Computed values

At the DFT (PBEsol) level, wolframite-type gallium tantalate (P2/c) (+1% biaxial strain in the (001) plane) (remark: doubtful) shows a m_h* (harmonic average over directions) of 2.144 m0.
According to LAK, CaYSe2 (R-3m) has a reflectance R at λ = 589 nm of 8.655 %, an optical constant n at 589 nm of 1.093, an absorption index k at 589 nm of 0.637, an optical constant n at 193 nm of 2.519 and an absorption index k at 193 nm of 1.639.
At the DFT (r2SCAN) level, cobalt distannide (I4/mcm) (-2.25% uniaxial strain along [001]) shows a unit cell dimension a of 6.347 angstrom, a c of 5.310 angstrom, a crystallographic density D_x of 9.204 g cm⁻³, a ⟨d_NN⟩ of 2.694 angstrom, a minimum first-shell distance around Co of 2.655 angstrom and a maximum distance from Co to its first-shell neighbors of 2.713 angstrom. As measured, unstrained CoSn2 (tetragonal, I4/mcm) has a = 6.361, c = 5.45 Å.
According to SOGGA, CdZr3C2 (P63/mmc) has an average volume per atom of 16 A^3/atom.
According to SevenNet-l3i5 (machine-learned potential), YTiPd6 (Pmm2) has an average volume per atom of 17 A^3/atom.
At the DFT-LDA level, HfVAg (P4/nmm) (remark: doubtful: it includes the strain energy of another functional's geometry) shows a heat of formation of 0.0 eV/atom.
At the DFT-LDA level, CrSnO2 (P63/mmc) (spins parallel) shows a total magnetic moment per atom of 0.8 Bohr magnetons per atom.
According to evGW0@r²SCAN, aluminum tetraoxycarbide (Cmc21) (+4.5% shear strain between [010] and [100]) has a calculated bandgap of 6.3 eV.